DFT results

ZnLa2P2Te [No. 187] (ε_biax = +1.5% in the (0001) plane) was studied in GGA-PBE, where its strain normal to the (0001) plane equals -1.226 %.
V2O3 [No. 166] (ε_biax = -0.8% in the (0001) plane) was studied in GGA-PBEsol, where its strain normal to the (0001) plane equals 2.038 %.
Within GGA-PBE, MgZnO2 [No. 156] (ε_biax = +2% in the (0001) plane) is found to have a strain normal to the (0001) plane of -2.201 %.
Ru (ε_biax = -1% in the (0001) plane) was studied in GGA-PBEsol, where its strain normal to the (0001) plane equals 0.547 %.